Calculated properties

The reaction Ru(tmm)(CO)3 → Ru(tmm)(CO)2* + CO* (Ru(tmm)(CO)3 = tricarbonyl(trimethylenemethane)ruthenium) at a full inhibitor layer of 1,2,4-triazole (bound by triazole → C2H2N3* + ½ H2; 5.6 per nm²), less one molecule per cell, on clean (100) surface of TiN (1.78 nm² slab cell, gas phase at 10 Pa) was studied in transition-state theory on r2SCAN+rVV10 (remark: not checked against measurements; a higher saddle may lie on the way; an unconfirmed saddle; its electronic state is in doubt; with estimated vibrations), where its log10 of the prefactor of the reaction from the adsorbed state in s⁻¹ (250 °C) equals 11.3 and its log10 of the rate constant of the reaction from the adsorbed state in s⁻¹ (250 °C) equals -7.0.

the gas-phase reaction Si(CH3)3(NHSi(CH3)3) + Si(OH)(OSiH3)3 → Si(CH3)3(OSi(OSiH3)3) + Si(CH3)3(NH2) (second reactant: a molecular model of a lone silanol; surface modeled: silica) was studied in ωB97X-D3(BJ), where its Si-N distance (reacting bond in the first reactant) equals 1.73 Å, its Si-N Mayer bond order (reacting bond in the first reactant) equals 1.08, its Hirshfeld charge on the Si at the reaction site in the first reactant equals 0.42 e, its H-O distance (reacting bond in the second reactant) equals 0.96 Å and its H-O Mayer bond order (reacting bond in the second reactant) equals 0.93.

Within ωB97M-V/SMD//B3LYP-D4, the aqueous Si(OH)₃-OSiH₃ + HCl reaction (Si–O cleavage, SiO₂ cluster model) (associative mechanism, 3 additional explicit waters, preformed etchant complex at 1 mol/L) (remark: this method missed its lab check) is found to have a gas-phase electronic part of the Gibbs energy barrier at 25 °C of -44.2 kJ/mol, a continuum solvation part of the Gibbs energy barrier at 25 °C of 67.5 kJ/mol, a zero-point part of the Gibbs energy barrier at 25 °C of 9.2 kJ/mol, a thermal enthalpy part of the Gibbs energy barrier at 25 °C of 1.5 kJ/mol and an entropic (-TΔS) part of the Gibbs energy barrier at 25 °C of 51.2 kJ/mol.

Within PW6B95-D3(BJ)//ωB97X-D3(BJ), the homogeneous gas reaction in which TaCl₅ and Al(CH₃)₃ swap ligands to yield Ta(CH₃)Cl₄ and Al(CH₃)₂Cl (remark: not checked against measurements) is found to have a reaction enthalpy at 298 K of -41.2 kJ/mol.

Within PBEsol, t-Hf₀.₅Zr₀.₅O₂:Cd (P42/nmc) with 3.12% Cd on the cation sublattice and 1.56% charge-compensating V_O on the O sublattice (σ = 0, single SQS configuration, Zr₁₆Hf₁₅CdO₆₃) (remark: not checked against measurements) is found to have a shortest edge of the pseudocubic cell of 5.066 Å, a middle edge of the pseudocubic cell of 5.066 Å and a longest edge of the pseudocubic cell of 5.168 Å.

ZrO₂ (Pca2₁) doped with Ge at 6.25% of the cation sublattice (biaxially strained (+1%) (111) film, single Zr₃₀Ge₂O₆₄ SQS, coherent polarization reversal by exchange of the polar and nonpolar spacer layers) was studied in PBEsol (remark: not checked against measurements), where its switching barrier equals 15.6 meV per formula unit, its energy of the reversed state relative to the start, with the dopants left in place equals 0.0 meV per formula unit and its spontaneous polarization (half the charge switched along c) equals 42.1 μC/cm².

As on O's site in monoclinic HfO2 in P21/c (on the O site with 3 Hf neighbours at a mean 2.08 Å, net spin 0 μB at charge +5 and 1 μB at charge +4, in a metastable form at charge +4) was studied in DD-r2SCAN (remark: it has rearranged away from the named sites; one charge is never the lowest (negative U); the host also self-traps holes; such barriers missed their lab check, and real ones can be far lower), where its classical capture barrier from the configuration-coordinate curves (hole capture at charge +4) equals 0.13 eV.

Within r2SCAN on r2SCAN+rVV10 geometries, an S atom (in CH3O3S; bonded to 3 O and C) of the adsorbed product of the step OH* + MeSO3H → O3SMe* + H2O on hydroxyl-terminated MgO(111) with 13.1 bridging OH groups per square nanometer (coverage = 1.09/nm2) (remark: the product may have lower forms) is found to have a Bader charge of S (ground state) of 3.24 e, a Bader charge of S (with the core hole, counting its charge) of 2.38 e and an adsorbate's gain of Bader electrons with the core hole (which overstates the charge transfer) of 0.12.

zincblende Ga₀.₇₅Sc₀.₂₅N with 8.33% In cation substitution (σ = 0, single SQS configuration, Ga₃₂Sc₁₂In₄N₄₈) was studied in LDA (remark: the same calculation in HSE06 missed its lab check), where its computed band gap (counting any defect levels) equals 2.3 eV.

Within scalar-relativistic Hartree-Fock, a neutral Tc atom interacting with a neutral Ta atom in vacuum (lowest-energy state found, with respect to the isolated atoms) (remark: not checked against measurements) is found to have an interaction energy (0.8 Å apart) of 617.1 eV, an interaction energy (0.9 Å apart) of 363.5 eV and an interaction energy (1 Å apart) of 216.2 eV.

the reaction Fe(CO)₃(NH₃)(g) → Fe(CO)₂(NH₃)(g) + CO(g) was studied in PBE0-D3(BJ)//ωB97X-D3(BJ) (remark: not checked against measurements), where its bond dissociation energy at 0 K equals 1.57 eV.

Within rev-vdW-DF2 with spin-orbit coupling, R-stacked bilayer MoSe₂ halfway between the AbA BcB and AbA CaC stackings (stacking listed bottom to top, anions in uppercase, symmetric dual-gate doping, electronic temperature 300 K, fixed atomic positions) (remark: not checked against measurements) is found to have an electronic free energy relative to AbA BcB stacking with 3×10¹³ holes per cm² of 18.53 meV per unit cell, an electronic free energy relative to AbA BcB stacking with 1×10¹³ holes per cm² of 17.89 meV per unit cell, an electronic free energy relative to AbA BcB stacking with 0.3×10¹³ holes per cm² of 17.57 meV per unit cell, an electronic free energy relative to AbA BcB stacking with no carriers of 17.43 meV per unit cell, an electronic free energy relative to AbA BcB stacking with 0.3×10¹³ electrons per cm² of 17.44 meV per unit cell and an electronic free energy relative to AbA BcB stacking with 1×10¹³ electrons per cm² of 17.45 meV per unit cell.

Within rev-vdW-DF2//r2SCAN+rVV10, AlCl3 adsorbed on dried amorphous SiO2, with strained, exposed Si and 1.4 free OH per nm² (coverage 0.69 per nm², reacted: split into AlCl2 (on O) and Cl (on Si), 1 Al-Cl bond opened) (remark: the same calculation in r2SCAN+rVV10 missed its lab check; one small patch, and a learned potential made the glass; counts from the monomer, though the vapour can be largely dimers; the surface is metastable, as it has a lower form; other products may be lower) is found to have a reactive adsorption energy from the gas (negative if exothermic) of -2.65 eV.

Within transition-state theory on rev-vdW-DF2//r2SCAN+rVV10, the reaction SiHCl3(g) → SiCl3* + H* (dissociative adsorption) at two neighbouring top atoms (bare C and bare C) on otherwise H-passivated 4H-SiC(0001̄) (A = 0.98 nm² per surface cell) (remark: r2SCAN+rVV10 missed its lab check on barriers; a barrierless path may exist; a spin crossing wasn't calculated; its electronic state is in doubt) is found to have a log10 of the rate of crossing the barrier in s⁻¹ (from the gas at 1 Torr, per free site, 1100 °C) of 3.7, a log10 of the rate of crossing the barrier in s⁻¹ (from the gas at 1 Torr, per free site, 1350 °C) of 3.6 and a log10 of the rate of crossing the barrier in s⁻¹ (from the gas at 1 Torr, per free site, 1600 °C) of 3.6.

Within ωB97X-D3(BJ), gaseous WCl2Br⁺ (triplet, cation of: bromodichlorotungsten) (remark: a ground state's spin is unsure) is found to have a Hirshfeld charge on the W atom of 0.69 e, a Hirshfeld charge on each Cl atom of 0.10 e, a Hirshfeld charge on the Br atom of 0.12 e, a Hirshfeld spin population on the W atom of 1.79, a Hirshfeld spin population on each Cl atom of 0.02 and a Hirshfeld spin population on the Br atom of 0.16.

Migration of the P interstitial in cubic zinc sulfide (path: the lowest for long-range travel, charge -1) was studied in HSE06 (remark: not checked against measurements), where its migration barrier equals 0.81 eV.